1. tetragonal ordered FePd6Zn0.5Hg0.5 in I4/mmm: r2SCAN volume per atom 15 A^3/atom
2. rhombohedral ordered In0.2Ga0.8P in R3m: PBEsol volume per atom 21 A^3/atom